Calculated properties

With r2SCAN on HSE06 geometries, we obtain for Co on the Hf site in monoclinic hafnia (space group P21/c) (charge +1, spin 1, about C1 symmetry, nucleus: O with 3 Hf at 2.04 to 2.17 Å, 4.01 Å from the atom with the most spin) (remark: a lower, rearranged state exists; the ground state is unsure; in a test radical the isotropic part was over 25% off the all-electron value) an isotropic ¹⁷O hyperfine coupling a of -5.45 MHz and an axial ¹⁷O hyperfine coupling b (A∥ = a + 2b) of -4.72 MHz.

Calculations on an ordered monolayer of the alkyne C20H38 (R-C≡CH → RCC* + ½ H2, R = octadecyl) on bare Cu(100) surface (4.51 molecules/nm², 2 per cell) with rev-vdW-DF2 (remark: this kind of calculation missed its lab check; such tilts were far too large) yield a mean tilt of the tails from the surface normal of 39 degrees.

Calculations on S-substitutional F in freestanding ML GaS with HSE06 (remark: such values missed their lab check) yield a transition level above valence band (+1/0) of 1.80 eV, a transition level below conduction band (+1/0) of 1.44 eV, a transition level relative to the vacuum level (+1/0) of -4.98 eV, a transition level above valence band (0/-1) of 2.28 eV, a transition level below conduction band (0/-1) of 0.96 eV and a transition level relative to the vacuum level (0/-1) of -4.49 eV.

With r2SCAN on r2SCAN+rVV10 geometries, we obtain for a Cl atom (bonded to Ge of the surface) of reacted SiCl4 (split into Cl3Si (on Ge) and Cl (on Ge)) on bare Ge(100) in the p(2×2) buckled-dimer reconstruction (θ = 0.78 nm⁻²) (remark: other products may be lower) a Bader charge of Cl (ground state) of -0.56 e, a Bader charge of Cl (with the core hole, counting its charge) of 0.07 e and an adsorbate's gain of Bader electrons with the core hole (which overstates the charge transfer) of 0.29.

With r2SCAN, we obtain for cobalt solute at the Σ9 (114)[1-10] coincidence-site-lattice symmetric tilt boundary in bcc tungsten (A = 0.85 nm² per solute) (remark: only its sign was checked against measurements) a Rice-Wang change in the work of separation per solute atom (negative if embrittling) (solute left where the cleavage finds it) of -0.26 eV and a change in the work of separation per area (solute left where the cleavage finds it) of -0.05 J/m².

With r2SCAN, we obtain for an O atom (bonded to 3 In at 2.06 to 2.18 Å) in amorphous In2O3 (defect-free, quenched sample 3) (remark: such values missed their lab check; a learned potential made the glass) a quadrupole coupling C_Q of ¹⁷O of 2.90 MHz and a field-gradient asymmetry η of 0.60.

Calculations on gaseous GaMe2(SiH3)⁺ (doublet, cation of: dimethyl(silyl)gallium) with ωB97X-D3(BJ) yield a Ga-C distance (center to ligand) of 1.929 Å, a Ga-Si distance of 2.739 Å, a C-Ga-C angle of 155 degrees, a smallest C-Ga-Si angle of 101 degrees and a largest C-Ga-Si angle of 103 degrees.

Calculations on S-for-Al substitution at the CSL interface of NiAl(110) and 3C-SiC(111) (Si-terminated) (one impurity atom per 1.16 nm², near-coincidence match of 10:14 surface cells, in-plane rotation 10.9°, misfit accommodated by straining SiC 1.4% and -0.6%) with PBEsol (remark: the same calculation in r2SCAN missed its lab check; an idealized interface, with no sites tried inside the SiC; includes a transfer of charge that parted faces wouldn't have) yield a Rice-Wang change in the work of separation per solute atom (negative if embrittling) (solute on the SiC fracture surface) of -0.92 eV.